Crystal; Symmetry; Case; Functional; Remark; Result
Ag2TeI4; I4/m; (100) surface, 16.0 Å film; PBEsol; -; E_vac − E_VBM 6.03 eV
uranium oxyselenide; P4/nmm; -; r²SCAN; -; magnetic moment per atom 0.67 μ_B/atom
Sr2ZrO4; Pbam; -; r²SCAN; -; "calculated largest energy gap near the Fermi level 4.072 eV; calculated gap between the highest occupied and lowest unoccupied levels 4.072 eV"
In2PSb(010); P21/m; 5.5 Å slab; HSE06; doubtful: it includes the strain energy of another functional's geometry; E_surf 0.36 J m-2